| formula | space group | system | functional | remark | result |
|---|---|---|---|---|---|
| Al₂TeSe₄ | I4/m, #87 | - | SOGGA | without LO-TO splitting | highest Γ-point phonon frequency 403 1/cm |
| potassium sodium lithium arsenide (KNaLiAs) | R3m, #160 | - | PBEsol+D3(BJ) | doubtful: it includes the strain energy of another functional's geometry | ΔHf -0.45 eV/atom |
| beryllium mercury zinc telluride (Be₃Hg₂ZnTe₆) | P3m1, #156 | - | LDA | - | computed bandgap energy 0.15 eV |
| cesium neodymium oxide (CsNdO₂) | R3̄m, #166 | - | r2SCAN | - | magnetic moment 0.75 μ_B/atom |
| SnGe4C | I-4m2 | - | PBEsol | - | volume 20.4 Å³ per atom |
| tin carbide (Sn₇C) | P4̄3m, #215 | +4.5% shear strain between [001] and [110] | r2SCAN | - | lowest q = 0 optical phonon frequency ν_opt (minus sign if imaginary) 42.98 1/cm |
| sodium potassium iodide (NaK₂I₃) | I4/mmm, #139 | - | PET-MAD-S 1.6 (machine-learned potential) | - | Hill shear modulus 8.03 GPa; VRH-averaged elastic modulus E 20.14 GPa; elastic modulus C11 23.22 GPa; elastic modulus C12 12.58 GPa; elastic modulus C13 4.35 GPa; elastic modulus C33 34.05 GPa |
| Ca6SiGeO2 | Imm2 | at 2 GPa | SevenNet-l3i5 (machine-learned potential) | without LO-TO splitting | highest Γ-point phonon frequency 332 1/cm |
| gallium aluminum nitride (GaAl₃N₄) | P4̄3m, #215 | +0.75% biaxial strain in the (001) plane | r2SCAN | - | volume 10.7 Å³ per atom |
| Zr₆WPt intermetallic | I4/mmm, #139 | - | r2SCAN | - | volume 20.7 Å³ per atom |
| Ge₃Si | P3̄m1, #164 | - | PBEsol | - | ΔHf 0.02 eV/atom |
| Mg₄MnRu₃Al₄ intermetallic | Immm, #71 | - | PBEsol+DMFT | - | largest paramagnetic-state d-shell local moment at long times 2.906 μB; largest instantaneous d-electron local moment 3.138 μB |